HSE06 hybrid DFT gives a neutral Sb antisite on the In site (Sb_In) in ordered In0.25Al0.75P0.5Sb0.5 (space group P3m1, trigonal) (32-atom cell) a calculated largest spacing between adjacent energy levels near the Fermi level of 0.386 eV and a calculated energy gap between occupied and unoccupied states of 0.386 eV.